- Si in Fd-3m, Be_Si at the 90° Shockley partial, Burgers vector 1/6⟨112⟩, line along ⟨110⟩, glide plane (111), core structure: glide set, with the double-period reconstruction, one defect per 15.4 Å of line: r2SCAN meta-GGA distance from Be to its nearest atom (at the core, charge -1) 2.25 Å, Löwdin charge of Be (at the core, charge -1) 1.34 e, Hirshfeld moment of Be (at the core, charge -1) 0.12 μB, distance of its best site from the core's centre (charge -1) 0.9 Å, excess Voronoi volume of its best site in the clean core (charge -1) 2.3 %
- GaN in P6<sub>3</sub>mc, interstitial beryllium at an a-type threading edge dislocation (TED), Burgers vector 1/3⟨11-20⟩, line along [0001], glide plane (1-100), core structure: 8 ring, one defect per 10.4 Å of line: r2SCAN meta-GGA distance from Be to its nearest atom (in the bulk, charge +2) 1.67 Å, Löwdin charge of Be (in the bulk, charge +2) 1.62 e